Relaxed structures from a DFT study of these cases:
- a Ga vacancy with added 3 H near the interface of Al2O3 on GaN(0001)
- a Ga vacancy near the interface of Al2O3 on GaN(0001)

They can include metastable forms and reference structures, such as a clean host or a free molecule. Learned potentials proposed many of the starting structures, and made any amorphous part.

A periodic cell (Al52Ga74H7N75O79, charge +6), relaxed in r2SCAN:
287
Lattice="11.4785 0 0 -0.4415 11.47 0 -0.3313 -0.3754 23.6772" pbc="T T T"
N 7.881 5.489 0.05
N 0.82 10.068 0.046
N 8.758 2.457 0.109
N 2.541 4.01 0.082
N 6.563 0.182 0.25
N 0.355 1.693 0.184
N 10.968 4.786 0.166
N 4.768 6.263 0.164
N 6.999 8.549 0.177
N 3.959 9.375 0.245
N 1.706 7.067 0.27
N 10.066 7.836 0.312
N 9.177 10.89 0.267
Ga 5.186 1.492 0.686
Ga 2.173 2.2 0.699
Ga 7.369 3.735 0.678
Ga 10.488 3.004 0.78
Ga 4.326 4.476 0.751
Ga 1.247 5.25 0.814
Ga 9.586 6.006 0.829
Ga 6.57 6.75 0.778
Ga 3.508 7.576 0.823
Ga 2.588 10.639 0.765
Ga 10.984 11.349 0.772
Ga 8.319 0.741 0.853
Ga 0.36 8.346 0.857
Ga 8.709 9.092 0.899
Ga 5.721 9.842 0.861
N 5.19 1.476 2.671
N 2.114 2.234 2.67
N 10.499 2.999 2.729
N 7.393 3.754 2.676
N 4.307 4.518 2.712
N 6.528 6.814 2.739
N 2.545 10.656 2.72
N 10.958 11.407 2.728
N 8.29 0.725 2.78
N 1.231 5.292 2.752
N 9.61 6.047 2.783
N 3.442 7.591 2.761
N 0.354 8.36 2.801
N 8.729 9.121 2.833
N 5.66 9.889 2.79
Ga 3.434 0.979 3.327
Ga 0.357 1.735 3.336
Ga 5.635 3.25 3.326
Ga 7.827 5.523 3.345
Ga 6.51 0.224 3.363
Ga 8.723 2.518 3.361
Ga 2.551 4.007 3.35
Ga 10.948 4.774 3.369
Ga 4.76 6.3 3.35
Ga 1.687 7.066 3.378
Ga 10.056 7.834 3.391
Ga 6.95 8.592 3.396
Ga 3.875 9.385 3.355
Ga 0.798 10.156 3.38
Ga 9.18 10.928 3.368
N 6.498 0.238 5.325
N 3.406 1.002 5.3
N 0.333 1.759 5.312
N 8.719 2.527 5.332
N 5.618 3.282 5.296
N 2.52 4.041 5.321
N 10.932 4.796 5.338
N 7.817 5.563 5.311
N 4.739 6.342 5.314
N 1.661 7.085 5.34
N 3.846 9.408 5.319
N 9.161 10.953 5.337
N 10.04 7.864 5.413
N 6.933 8.637 5.357
N 0.772 10.179 5.359
Ga 11.358 0.001 5.925
Ga 8.258 0.749 5.94
Ga 5.166 1.51 5.923
Ga 7.373 3.786 5.928
Ga 4.29 4.558 5.911
Ga 9.576 6.027 5.893
Ga 6.5 6.839 5.931
Ga 3.425 7.621 5.937
Ga 0.375 8.377 5.889
Ga 8.685 9.188 5.894
Ga 5.601 9.931 5.934
Ga 2.556 10.702 5.92
Ga 2.088 2.268 5.951
Ga 10.486 3.018 5.953
Ga 1.208 5.311 5.971
N 11.355 0.014 7.936
N 8.257 0.74 7.923
N 5.136 1.523 7.885
N 2.061 2.292 7.938
N 10.474 3.038 7.944
N 7.369 3.815 7.894
N 4.266 4.594 7.87
N 9.563 6.08 7.918
N 6.5 6.88 7.895
N 3.389 7.66 7.898
N 0.332 8.411 7.944
N 8.7 9.204 7.938
N 5.577 9.955 7.905
N 2.516 10.722 7.926
N 1.166 5.35 7.962
Ga 10.017 7.883 8.072
Ga 0.757 10.212 8.316
Ga 6.462 0.276 8.514
Ga 8.687 2.536 8.495
Ga 5.582 3.311 8.46
Ga 2.527 4.078 8.526
Ga 10.878 4.824 8.55
Ga 7.786 5.593 8.524
Ga 4.716 6.377 8.479
Ga 6.9 8.677 8.452
Ga 3.818 9.429 8.529
Ga 9.166 10.99 8.546
Ga 3.389 1.039 8.555
Ga 0.319 1.783 8.588
Ga 1.662 7.132 8.594
N 5.547 3.33 10.397
N 4.723 6.418 10.414
N 6.876 8.73 10.409
N 6.42 0.319 10.483
N 3.339 1.063 10.534
N 8.674 2.554 10.451
N 2.521 4.108 10.519
N 7.745 5.597 10.503
N 1.671 7.124 10.526
N 3.753 9.471 10.509
N 0.302 1.785 10.604
N 10.829 4.823 10.594
N 9.231 11.02 10.558
O 0.784 10.46 10.822
N 10.24 7.68 10.935
Ga 7.277 3.77 11.012
Ga 4.319 4.65 11.029
Ga 1.158 5.396 10.954
Ga 5.521 10.012 11.049
Ga 8.161 0.835 11.138
Ga 5.097 1.62 11.143
Ga 10.403 3.002 11.115
Ga 6.438 6.919 11.063
Ga 3.392 7.662 11.131
H 0.596 9.537 11.105
Ga 8.394 9.479 11.113
Ga 2.072 2.366 11.178
N -0.268 8.147 11.24
Ga 2.644 10.814 11.262
Ga 9.371 5.716 11.42
Ga 11.266 0.173 11.473
H 8.265 0.612 12.658
O 7.23 3.392 12.83
O 6.59 7.377 12.824
O 8.834 9.016 12.834
O 4.762 1.886 12.944
O 4.688 4.735 12.905
O 1.12 5.139 12.93
O 3.941 7.577 12.898
O 5.415 10.046 12.9
O 1.755 2.646 13.018
H 2.043 4.847 13.009
O 10.265 2.991 13.052
O 8.968 6.069 13.163
O 2.588 10.927 13.179
O -0.002 0.14 13.457
H 9.039 9.728 13.48
Al 5.544 3.27 13.743
Al 8.11 7.593 13.719
Al 0.298 3.622 13.839
Al 5.353 8.39 13.843
Al 8.56 2.859 13.904
Al 4.146 6.115 13.876
O 0.302 7.874 13.969
Al 4.245 10.86 13.968
Al 1.199 11.234 14.278
Al 2.749 2.559 14.497
Al 0.878 6.361 14.489
O 8.603 1.209 14.676
O 2.63 6.024 14.743
O 11.027 5.092 14.783
Al 10.195 0.398 14.868
O 6.986 8.547 14.878
Al 9.239 5.655 14.997
O 4.327 9.425 15.007
O 5.232 0.574 15.139
O 6.687 2.858 15.146
O 4.149 3.503 15.056
O 5.15 6.85 15.068
O 9.409 7.507 15.113
Al 10.799 8.781 15.089
O 9.446 10.123 15.111
O 8.935 3.92 15.207
O 2.275 1.044 15.345
O 1.281 3.3 15.343
Al 6.947 1.071 15.546
O 0.754 10.041 15.453
O 7.509 5.808 15.772
Al 7.965 9.538 15.977
O 10.861 1.306 16.229
Al 6.527 7.237 16.188
Al 7.449 4.047 16.345
O 7.055 10.938 16.379
O 0.891 6.25 16.453
Al 2.613 6.425 16.485
Al 1.05 1.95 16.632
Al -0.155 4.893 16.595
Al 4.137 9.127 16.705
Al 4.648 0.854 16.813
Al 4.372 3.884 16.794
O 2.626 8.177 16.788
O -0.505 8.538 16.895
Al 1.143 9.192 16.97
O 9.78 5.739 17.12
O 7.988 8.236 17.166
O 6.289 1.421 17.254
Al 9.593 7.516 17.332
O 3.795 2.305 17.387
O 5.966 4.364 17.418
O 5.355 7.989 17.37
O 0 3.391 17.489
O 3.295 5.151 17.456
O 3.981 10.713 17.514
Al 9.929 2.222 17.657
O 8.634 3.479 17.674
Al 7.305 0.239 17.988
O 8.882 0.875 18.212
O 1.532 1.305 18.216
O 1.577 9.781 18.565
Al 9.095 4.858 18.693
O 9.925 7.529 19.098
Al 5.127 7.641 19.106
Al 3.346 2.302 19.159
O 5.967 10.823 19.217
Al 1.555 -0.097 19.306
O 2.126 3.658 19.342
Al 5.917 4.598 19.263
O 10.591 2.102 19.38
Al 0.318 3.399 19.444
O 10.755 4.943 19.413
Al 2.95 5.29 19.392
O 4.68 5.98 19.427
O 1.675 6.633 19.369
O 3.809 8.794 19.409
O 8.639 10.126 19.422
Al 4.164 10.625 19.443
O -0.606 10.889 19.413
Al 9.891 0.443 19.626
O 3.464 0.55 19.638
O 7.616 5.078 19.645
O 4.827 3.25 19.707
Al 2.036 8.399 19.739
Al 10.178 9.246 19.741
Al -0.139 6.648 19.889
O 6.564 8.065 19.941
Al 7.078 9.687 19.927
O 0.265 8.501 20.345
O 1.681 -0.336 21.183
O 9.278 0.626 21.337
O 6.764 2.093 21.307
O 0.527 3.573 21.323
O 3.05 5.131 21.292
O 4.081 10.61 21.363
O 3.388 2.277 21.493
O 5.844 4.771 21.491
O 2.238 8.574 21.541
Al 5.277 2.932 21.589
O 9.003 3.833 21.572
O 10.784 6.263 21.576
O 9.84 9.192 21.609
Al 3.241 0.442 21.713
Al 7.637 5.093 21.692
O 8.032 6.868 21.718
O 4.9 7.617 21.748
O 7.14 9.777 21.684
Al 8.363 2.122 21.906
Al 2.236 3.639 21.887
Al 6.672 8.039 21.924
Al 0.728 9.534 21.857
Al 10.626 4.483 21.986
Al 4.5 5.884 21.983
Al 3.815 9.004 22.094
Al 8.684 10.492 22.135
Al 9.621 7.468 22.175
H 0.001 1.31 22.839
H 6.26 -0.237 22.906
H 1.375 6.72 22.927
N 5.273 2.869 23.632
N 3.123 0.518 23.661

A periodic cell (Al52Ga74H7N75O79, charge +6), relaxed in r2SCAN:
287
Lattice="11.4785 0 0 -0.4415 11.47 0 -0.3313 -0.3754 23.6772" pbc="T T T"
N 0.821 10.063 0.045
N 8.759 2.451 0.114
N 2.542 4.002 0.088
N 7.882 5.484 0.052
N 0.355 1.688 0.187
N 10.969 4.782 0.171
N 4.77 6.259 0.168
N 6.998 8.543 0.182
N 6.563 0.177 0.255
N 1.708 7.062 0.27
N 10.067 7.831 0.315
N 3.959 9.369 0.251
N 9.178 10.883 0.271
Ga 5.186 1.487 0.692
Ga 2.172 2.194 0.708
Ga 7.371 3.73 0.683
Ga 10.489 3 0.785
Ga 4.326 4.471 0.755
Ga 1.247 5.247 0.819
Ga 9.588 6.002 0.835
Ga 6.571 6.745 0.786
Ga 3.506 7.571 0.832
Ga 2.588 10.633 0.771
Ga 10.984 11.343 0.777
Ga 8.321 0.735 0.86
Ga 0.362 8.341 0.859
Ga 8.71 9.086 0.906
Ga 5.72 9.837 0.87
N 5.187 1.472 2.675
N 2.113 2.229 2.676
N 10.5 2.996 2.732
N 7.392 3.751 2.677
N 4.307 4.515 2.713
N 6.528 6.81 2.742
N 2.544 10.653 2.72
N 10.957 11.402 2.728
N 8.292 0.72 2.784
N 1.23 5.291 2.755
N 9.61 6.045 2.784
N 3.441 7.588 2.768
N 0.355 8.358 2.796
N 8.73 9.117 2.835
N 5.658 9.884 2.796
Ga 3.431 0.971 3.338
Ga 0.354 1.728 3.342
Ga 5.634 3.247 3.329
Ga 6.51 0.22 3.364
Ga 8.723 2.515 3.362
Ga 2.549 4.005 3.351
Ga 10.947 4.773 3.373
Ga 7.83 5.521 3.35
Ga 4.76 6.297 3.352
Ga 1.681 7.068 3.387
Ga 10.061 7.833 3.398
Ga 6.954 8.589 3.401
Ga 3.87 9.385 3.365
Ga 0.797 10.152 3.386
Ga 9.184 10.922 3.379
N 6.498 0.236 5.323
N 3.401 0.993 5.313
N 0.327 1.753 5.315
N 8.717 2.526 5.331
N 5.616 3.28 5.298
N 2.518 4.043 5.319
N 10.928 4.797 5.339
N 7.82 5.563 5.313
N 4.74 6.338 5.312
N 1.653 7.092 5.345
N 3.838 9.412 5.329
N 0.77 10.177 5.349
N 9.166 10.948 5.344
N 10.047 7.865 5.401
N 6.937 8.634 5.36
Ga 11.369 -0.012 5.949
Ga 8.26 0.745 5.932
Ga 5.165 1.506 5.918
Ga 2.082 2.27 5.942
Ga 10.484 3.018 5.95
Ga 7.374 3.787 5.925
Ga 4.286 4.556 5.909
Ga 9.58 6.042 5.899
Ga 6.5 6.837 5.929
Ga 3.421 7.617 5.929
Ga 0.37 8.392 5.926
Ga 8.696 9.177 5.904
Ga 5.602 9.928 5.924
Ga 1.204 5.316 5.968
Ga 2.531 10.693 5.954
N 11.356 0.014 7.938
N 8.248 0.744 7.913
N 5.138 1.522 7.884
N 2.053 2.303 7.927
N 10.467 3.045 7.942
N 7.365 3.817 7.894
N 4.261 4.591 7.871
N 9.563 6.089 7.916
N 6.499 6.874 7.895
N 3.394 7.649 7.886
N 8.705 9.196 7.939
N 5.584 9.951 7.896
N 1.162 5.354 7.959
N 0.334 8.431 7.95
N 2.493 10.713 7.962
Ga 10.033 7.886 8.15
Ga 6.905 8.672 8.444
Ga 6.463 0.268 8.502
Ga 3.381 1.05 8.517
Ga 8.682 2.536 8.487
Ga 5.58 3.312 8.451
Ga 2.518 4.085 8.521
Ga 10.873 4.832 8.538
Ga 7.791 5.594 8.517
Ga 4.716 6.373 8.476
Ga 3.828 9.415 8.491
Ga 0.727 10.217 8.532
Ga 9.161 10.995 8.521
Ga 0.312 1.785 8.572
Ga 1.658 7.145 8.587
N 8.663 2.553 10.447
N 5.54 3.324 10.395
N 4.734 6.405 10.415
N 6.884 8.724 10.405
N 6.427 0.305 10.477
N 3.331 1.077 10.524
N 2.51 4.112 10.523
N 7.754 5.596 10.504
N 1.688 7.126 10.504
N 3.778 9.444 10.494
N 9.215 11.029 10.534
N 0.296 1.806 10.598
N 10.822 4.843 10.592
O 0.745 10.462 10.562
N 10.301 7.952 10.68
Ga 1.151 5.421 10.936
Ga 2.527 10.753 10.944
Ga 7.27 3.763 11.01
Ga 4.31 4.645 11.022
Ga 5.533 10.002 11.046
Ga 8.179 0.818 11.131
Ga 5.104 1.597 11.09
Ga 10.391 3.002 11.095
Ga 6.444 6.919 11.051
Ga 3.388 7.641 11.122
Ga 8.448 9.44 11.056
Ga 2.05 2.381 11.175
Ga -0.145 0.099 11.336
N -0.264 8.197 11.282
Ga 9.371 5.702 11.433
H 8.253 0.614 12.656
O 7.18 3.347 12.827
O 6.6 7.35 12.821
O 8.836 9.008 12.805
O 4.714 1.811 12.919
O 4.653 4.685 12.912
O 1.11 5.158 12.921
O 3.944 7.547 12.897
O 5.44 9.999 12.908
H 3.532 0.718 13.043
O 10.232 3.016 13.033
H 2.027 4.845 12.974
O 1.745 2.675 13.056
O 8.969 6.075 13.161
O 2.696 11.24 13.233
H 9.064 9.732 13.422
O 0.018 0.164 13.457
Al 5.502 3.223 13.746
Al 8.121 7.602 13.705
Al 0.243 3.668 13.81
Al 5.368 8.33 13.835
Al 8.541 2.861 13.887
Al 4.143 6.084 13.879
O 0.346 7.899 14.008
Al 4.366 10.799 14.036
Al 1.596 -0.132 14.335
Al 0.884 6.371 14.491
Al 2.638 2.686 14.598
O 8.596 1.22 14.676
Al 10.192 0.409 14.848
O 11 5.131 14.751
O 2.632 5.998 14.754
O 6.988 8.538 14.875
Al 9.234 5.665 15.012
O 4.328 9.371 15.021
O 4.123 3.496 15.081
O 5.165 6.818 15.06
O 9.413 7.522 15.104
Al 10.81 8.798 15.079
O 9.46 10.132 15.098
O 5.258 0.567 15.163
O 6.655 2.854 15.159
O 8.918 3.922 15.19
O 2.205 1.144 15.401
O 1.171 3.39 15.385
O 0.81 10.071 15.452
Al 6.972 1.08 15.574
O 7.516 5.807 15.789
Al 7.985 9.528 15.965
O 10.834 1.304 16.238
Al 6.537 7.233 16.192
Al 7.444 4.049 16.345
O 7.073 10.929 16.378
Al -0.129 4.844 16.547
O 0.888 6.228 16.452
Al 2.606 6.407 16.496
Al 0.996 1.956 16.686
Al 4.138 9.102 16.732
Al 4.672 0.853 16.848
Al 4.384 3.875 16.825
O 2.625 8.16 16.795
O -0.492 8.556 16.879
Al 1.156 9.195 16.967
O 9.802 5.726 17.098
O 8.005 8.231 17.16
O 6.313 1.409 17.278
Al 9.616 7.509 17.314
O 3.809 2.295 17.414
O 5.974 4.361 17.432
O 5.362 7.967 17.375
O -0.022 3.379 17.522
O 3.294 5.136 17.464
O 3.989 10.702 17.509
Al 9.906 2.219 17.685
O 8.629 3.481 17.669
Al 7.318 0.206 17.999
O 8.879 0.867 18.231
O 1.517 1.304 18.245
O 1.582 9.776 18.567
Al 9.103 4.867 18.682
O 9.94 7.522 19.081
Al 5.132 7.626 19.115
Al 3.35 2.297 19.195
O 5.967 10.798 19.219
Al 1.555 -0.108 19.318
O 2.122 3.653 19.348
Al 5.927 4.595 19.283
O 10.578 2.097 19.403
O 10.75 4.937 19.426
Al 2.949 5.281 19.403
O 4.679 5.969 19.432
O 1.677 6.625 19.372
O 3.812 8.782 19.396
O 8.637 10.114 19.417
O -0.607 10.879 19.421
Al 0.309 3.394 19.464
Al 4.166 10.611 19.454
Al 9.892 0.433 19.641
O 3.47 0.535 19.634
O 7.627 5.078 19.645
O 4.834 3.247 19.719
Al 2.037 8.389 19.741
Al 10.178 9.236 19.742
Al -0.137 6.639 19.891
O 6.571 8.046 19.943
Al 7.082 9.668 19.933
O 0.267 8.494 20.348
O 1.244 11.124 21.186
O 9.275 0.613 21.346
O 6.768 2.084 21.31
O 0.526 3.569 21.333
O 3.053 5.121 21.299
O 4.082 10.598 21.366
O 3.378 2.266 21.478
O 5.852 4.768 21.488
O 2.244 8.566 21.538
Al 5.285 2.926 21.597
O 9.003 3.826 21.581
O 10.786 6.261 21.579
O 9.834 9.183 21.605
Al 3.242 0.432 21.722
Al 7.644 5.088 21.702
O 8.035 6.862 21.723
O 4.901 7.61 21.747
O 7.139 9.766 21.687
Al 8.366 2.115 21.913
Al 2.234 3.632 21.896
Al 6.674 8.029 21.934
Al 0.733 9.524 21.86
Al 10.624 4.481 21.993
Al 4.502 5.877 21.99
Al 3.817 8.995 22.104
Al 8.682 10.481 22.143
Al 9.623 7.463 22.181
H 0.003 1.306 22.842
H 6.261 -0.243 22.912
H 1.379 6.712 22.927
N 5.272 2.864 23.631
N 3.125 0.514 23.663

A periodic cell (Al52Ga74H7N75O79, charge +5, net moment 1 μB), relaxed in r2SCAN:
287
Lattice="11.4785 0 0 -0.4415 11.47 0 -0.3313 -0.3754 23.6772" pbc="T T T"
N 7.877 5.5 0.042
N 8.76 2.46 0.098
N 2.541 4.017 0.092
N 0.815 10.093 0.054
N 6.557 0.18 0.236
N 0.353 1.7 0.197
N 10.968 4.795 0.161
N 4.764 6.268 0.175
N 6.981 8.559 0.163
N 3.924 9.367 0.225
N 1.698 7.073 0.276
N 10.062 7.843 0.301
N 9.179 10.906 0.274
Ga 5.181 1.49 0.677
Ga 2.172 2.206 0.705
Ga 7.374 3.741 0.667
Ga 8.316 0.741 0.842
Ga 10.486 3.013 0.776
Ga 4.329 4.477 0.754
Ga 1.242 5.257 0.817
Ga 9.585 6.019 0.815
Ga 6.57 6.757 0.775
Ga 3.498 7.575 0.834
Ga 0.356 8.368 0.849
Ga 5.692 9.84 0.835
Ga 2.562 10.636 0.757
Ga 10.986 11.351 0.796
Ga 8.703 9.101 0.881
N 5.197 1.469 2.67
N 2.121 2.231 2.679
N 10.506 2.997 2.731
N 7.404 3.751 2.675
N 4.319 4.515 2.72
N 6.539 6.813 2.74
N 2.55 10.65 2.73
N 8.294 0.721 2.777
N 1.239 5.29 2.76
N 9.618 6.044 2.772
N 3.45 7.585 2.775
N 0.362 8.358 2.799
N 8.733 9.12 2.817
N 5.662 9.883 2.776
N 10.964 11.404 2.752
Ga 3.443 0.972 3.329
Ga 0.363 1.733 3.345
Ga 5.649 3.243 3.325
Ga 7.841 5.522 3.348
Ga 6.518 0.214 3.362
Ga 8.731 2.511 3.362
Ga 2.562 4.003 3.353
Ga 10.951 4.774 3.371
Ga 4.776 6.296 3.356
Ga 1.689 7.067 3.386
Ga 10.061 7.832 3.382
Ga 6.962 8.594 3.395
Ga 3.884 9.383 3.359
Ga 0.804 10.147 3.395
Ga 9.182 10.919 3.373
N 6.518 0.222 5.333
N 3.425 0.989 5.306
N 0.349 1.748 5.325
N 8.737 2.51 5.339
N 5.64 3.267 5.3
N 2.544 4.026 5.326
N 10.947 4.788 5.341
N 7.841 5.554 5.318
N 4.77 6.331 5.326
N 3.875 9.397 5.33
N 9.176 10.933 5.343
N 1.678 7.078 5.357
N 10.058 7.851 5.379
N 6.964 8.629 5.36
N 0.785 10.159 5.387
Ga 11.364 -0.011 5.936
Ga 5.187 1.495 5.929
Ga 7.398 3.777 5.933
Ga 4.315 4.543 5.915
Ga 9.602 6.037 5.917
Ga 6.536 6.837 5.945
Ga 3.45 7.609 5.934
Ga 0.363 8.35 5.916
Ga 8.726 9.158 5.928
Ga 2.577 10.686 5.921
Ga 8.282 0.729 5.953
Ga 2.107 2.253 5.96
Ga 10.502 3.012 5.962
Ga 1.226 5.292 5.965
Ga 5.636 9.912 5.95
N 8.29 0.715 7.941
N 5.159 1.501 7.894
N 2.087 2.267 7.95
N 7.397 3.794 7.902
N 4.3 4.575 7.877
N 9.598 6.058 7.912
N 6.555 6.881 7.922
N 3.438 7.636 7.906
N 8.75 9.18 7.939
N 5.622 9.929 7.933
N 2.547 10.698 7.931
N -0.111 -0.008 7.957
N 10.502 3.021 7.951
N 1.203 5.319 7.96
N 0.356 8.372 7.982
Ga 10.032 7.848 8.308
Ga 0.78 10.188 8.283
Ga 6.493 0.26 8.526
Ga 8.717 2.514 8.508
Ga 5.613 3.288 8.472
Ga 2.561 4.053 8.539
Ga 7.83 5.567 8.54
Ga 4.778 6.353 8.474
Ga 1.71 7.085 8.531
Ga 6.973 8.681 8.513
Ga 3.857 9.414 8.532
Ga 3.414 1.013 8.57
Ga 0.34 1.762 8.603
Ga 10.91 4.807 8.568
Ga 9.184 10.949 8.6
N 5.579 3.301 10.408
N 4.814 6.384 10.413
N 6.446 0.31 10.489
N 8.7 2.532 10.465
N 2.578 4.08 10.522
N 7.783 5.558 10.529
N 1.827 7.022 10.525
N 10.084 7.584 10.489
N 6.99 8.759 10.491
N 3.793 9.456 10.519
N 3.359 1.019 10.552
N 0.323 1.784 10.616
N 10.871 4.823 10.585
N 9.239 10.99 10.619
H 1.184 7.725 10.866
O 0.774 10.455 10.864
Ga 7.309 3.748 11.036
H 0.423 9.546 10.984
Ga 10.423 3.014 11.12
Ga 4.367 4.622 11.055
Ga 1.216 5.284 11.113
Ga 6.526 6.918 11.072
Ga 3.565 7.64 11.117
N 10.896 8.156 11.111
Ga 5.578 10.01 11.067
Ga 8.188 0.813 11.157
Ga 5.122 1.592 11.153
Ga 2.105 2.339 11.194
Ga 2.648 10.773 11.291
Ga 9.426 5.775 11.425
Ga 8.48 9.477 11.401
Ga 11.259 0.19 11.502
H 8.248 0.584 12.682
O 6.652 7.434 12.823
H -0.024 7.706 12.79
O 7.247 3.359 12.852
O 4.77 4.743 12.908
O 0.986 5.175 12.93
O 3.97 7.564 12.902
O 5.407 10.054 12.916
O 4.799 1.85 12.956
O 1.754 2.573 13.018
O 9.196 8.918 12.993
O 10.291 2.979 13.058
O 9.033 6.103 13.213
O 2.568 10.893 13.216
O -0.05 0.067 13.497
Al 8.159 7.634 13.732
O 0.259 7.826 13.714
Al 5.548 3.263 13.758
Al 0.364 3.674 13.775
Al 8.609 2.87 13.89
Al 4.132 6.083 13.88
Al 5.368 8.387 13.86
Al 4.248 10.881 13.99
Al 1.151 11.184 14.302
Al 0.888 6.255 14.387
Al 2.72 2.532 14.51
Al 10.49 8.977 14.539
O 8.554 1.246 14.701
O 11.029 5.059 14.824
O 2.621 6.1 14.755
Al 10.13 0.434 14.932
O 7.011 8.569 14.882
O 4.105 3.523 15.028
Al 9.27 5.639 15.039
O 5.171 6.848 15.041
O 4.334 9.436 15.024
O 5.2 0.601 15.178
O 6.618 2.902 15.206
O 8.896 3.919 15.213
O 9.554 7.557 15.214
O 1.295 3.306 15.335
O 0.579 9.829 15.307
O 9.387 10.213 15.295
O 2.202 0.992 15.37
Al 6.913 1.127 15.588
O 7.537 5.86 15.772
Al 7.903 9.597 16.029
Al 6.512 7.258 16.195
O 10.817 1.368 16.268
Al 7.435 4.092 16.366
O 0.809 6.423 16.372
O 6.982 10.982 16.43
Al 2.555 6.505 16.48
Al 1.005 2.007 16.649
Al -0.122 4.951 16.603
Al 4.098 9.166 16.726
Al 4.337 3.939 16.763
O 2.562 8.253 16.769
Al 4.642 0.889 16.855
Al 0.999 9.182 16.947
O 9.797 5.75 17.026
Al 9.565 7.525 17.214
O 7.933 8.236 17.159
O 6.265 1.476 17.308
O 3.786 2.354 17.368
O 5.927 4.436 17.408
O 3.229 5.198 17.418
O 5.299 7.992 17.364
O 10.811 8.801 17.417
O 0.021 3.447 17.492
O 4.015 10.745 17.548
Al 9.876 2.324 17.705
O 8.622 3.615 17.727
Al 7.271 0.288 18.04
O 1.573 1.395 18.232
O 8.84 0.946 18.255
O 1.598 9.855 18.49
Al 9.096 5.097 18.711
O 9.736 7.252 19.047
Al 3.319 2.325 19.138
Al 5.086 7.651 19.108
Al 10.307 9.253 19.155
Al 1.579 -0.048 19.276
Al 5.898 4.615 19.261
O 1.66 6.646 19.325
O 8.713 10.074 19.322
O 5.999 10.806 19.267
O -0.578 10.966 19.284
O 10.601 2.128 19.378
Al 0.324 3.419 19.448
O 2.129 3.696 19.353
O 10.772 4.935 19.408
Al 2.924 5.324 19.394
O 4.649 5.986 19.416
O 3.77 8.804 19.418
Al 4.176 10.632 19.473
Al 9.917 0.46 19.603
O 3.471 0.57 19.639
O 4.822 3.253 19.707
O 7.579 5.124 19.672
Al 1.972 8.436 19.677
Al -0.19 6.649 19.847
O 6.526 8.064 19.941
Al 7.165 9.643 19.884
O 0.165 8.483 20.105
O 1.618 -0.306 21.154
O 9.304 0.622 21.314
O 6.765 2.096 21.307
O 0.525 3.582 21.331
O 3.029 5.157 21.304
O 4.026 10.597 21.372
O 3.374 2.285 21.505
O 5.827 4.782 21.501
O 2.077 8.618 21.49
Al 5.272 2.934 21.581
O 8.999 3.852 21.573
O 10.797 6.292 21.565
O 7.279 9.735 21.642
Al 3.192 0.443 21.714
Al 7.632 5.121 21.669
O 8.043 6.903 21.721
O 4.85 7.634 21.741
O 10.052 9.258 21.728
Al 0.503 9.569 21.793
Al 8.373 2.129 21.889
Al 2.232 3.653 21.892
Al 6.655 8.054 21.91
Al 10.625 4.507 21.976
Al 4.485 5.893 21.994
Al 9.645 7.52 22.149
Al 3.69 8.982 22.061
Al 8.792 10.487 22.128
H 6.257 -0.232 22.892
H 0.004 1.309 22.852
H 1.366 6.729 22.932
N 5.273 2.87 23.634
N 3.112 0.522 23.665
